Calculated properties

| Compound | Space group | Method | Remark | E<sub>mix</sub> (ref. Bi<sub>2</sub>Sb<sub>2</sub>S<sub>3</sub>Se<sub>3</sub> and Bi<sub>2</sub>Sb<sub>2</sub>S<sub>3</sub>Te<sub>3</sub>, both Cm) [meV atom⁻¹] |
|---|---|---|---|---|
| Bi<sub>4</sub>S<sub>6</sub>Sb<sub>4</sub>SeTe<sub>5</sub> | Pm, No. 6 | HSE03 | doubtful: it includes the strain energy of another functional's geometry | 3.997 |